We ran r²SCAN on CdPt₃O₆ (#65) and found that its one-dimensional rms displacement of Cd atoms at 298 K is 0.074 Å, its one-dimensional rms displacement of Pt atoms at 298 K is 0.050 Å and its one-dimensional rms displacement of O atoms at 298 K is 0.067 Å.